Computed values

alpha-cristobalite SiO₂(101) with 4.9 surface NH₂ sites/nm², 1.63 nm² surface unit cell by HSE06-D3(BJ)//r2SCAN+rVV10 (remark: the slab has a lower form; the surface is metastable, as it has a lower form) → highest occupied level of the slab relative to vacuum -6.70 eV, energy of the slab's lowest empty electronic level with the vacuum level at zero -0.61 eV
bare Si(100)-p(2×2) buckled-dimer surface, surface unit cell of 1.18 nm² by HSE06//r2SCAN+rVV10 → valence band maximum of the slab relative to vacuum -5.50 eV, lowest empty electronic level of the slab, measured from vacuum -4.79 eV
hydroxylated m-HfO₂(001) (7.6 bridging OH nm⁻²) after exchange of 3.8 OH nm⁻² for F, surface unit cell of 1.05 nm² by r2SCAN+rVV10 → valence band maximum of the slab relative to vacuum -7.87 eV, lowest empty electronic level of the slab, measured from vacuum -3.04 eV
β-Si₃N₄(0001) (NH₂: 6.0 nm⁻², NH: 6.0 nm⁻²), etch step (*N)2GeF2 + HCl(g) → (*N)GeClF2 + *NH (HCl breaking the Ge-N back bond; once the site has reacted with 1 HF; Ge in place of the reacting Si atom; the site also has a dative bond to *NH2), 1.50 nm² supercell by r2SCAN+rVV10 → highest occupied level of the slab relative to the vacuum level before reaction -4.73 eV, lowest unoccupied orbital energy of the initial slab on the absolute vacuum scale -0.80 eV
OH-terminated amorphous Al₂O₃ (7.2 OH nm⁻²), full inhibitor layer of FC6H4NH2 (bound by FC6H4NH2 + OH* → C6H5NF* + H2O), surface cell area 1.11 nm², 3.6 molecules nm⁻² by r2SCAN+rVV10 (remark: one patch of a glass that a learned potential made; the full layer is unfavourable at 200 °C and 100 Pa; the slab has a lower form) → highest occupied level of the slab relative to vacuum -5.37 eV, energy of the slab's lowest empty electronic level with the vacuum level at zero -2.77 eV
Ge(100)-(2×1), with one H on each dimer atom, etch step (*Ge)2(*GeH)GeH + HF(g) + HF(g) → (*Ge)2(*GeH)GeF + HF(g) + H2(g) (HF replacing H, with a second HF as the proton's relay), 1.28 nm² cell by r2SCAN+rVV10 (remark: its k-points omit Γ, so the gap may be too wide) → highest occupied level of the slab relative to the vacuum level before reaction -4.92 eV, lowest unoccupied orbital energy of the initial slab on the absolute vacuum scale -3.54 eV, highest occupied energy level of the slab relative to vacuum after the reaction step and removal of any gaseous product -5.22 eV